Calculated properties

polar orthorhombic (Pca21) HfO2 with Sr on 6.25% of the cation sites and Ta on 12.5% of the cation sites, stress-free, one quasi-random Hf26Ta4Sr2O64 cell | r2SCAN+rVV10 | effective coordination number around Ta 6.4 | d_mean(Ta), bond length 2.040 Å | effective coordination number around Hf 6.6 | d_mean(Hf), bond length 2.129 Å | effective coordination number around Sr 6.9 | d_mean(Sr), bond length 2.386 Å